First-principles data

r2SCAN+rVV10 run on hydroxylated monoclinic ZrO2(001), with 7.5 bridging OH per nm², after replacing 0.9 OH per nm² by F, 1.07 nm² cell (remark: from a provisional projection) finished: mean F-Zr ICOHP for added fluorine bonded to 2 Zr = -3.45 eV, ⟨ICOBI⟩(F–Zr), added F, CN_Zr = 2 = 0.37